Computed values

Compound & Case & Method & Remark & Zero phonon line (electron capture at charge -1) [eV] & Relaxation energy (electron capture at charge -1) [eV] & Mean phonon energy (electron capture at charge -1) [meV] & Lower bound on the Huang Rhys factor (electron capture at charge -1) & Classical barrier to nonradiative capture (electron capture at charge -1) [eV] & Emission peak if radiative (electron capture at charge -1) [eV] \\
\hline
cubic scandium oxide & $\mathrm{K_{Sc}}$ defect, site 8a, first coordination shell 6 × O, average site–O distance 2.12 Å & HSE06 & a charge may not be stable & 4.61 & 1.44 & 62 & 23.4 & 1.74 & 3.17 \\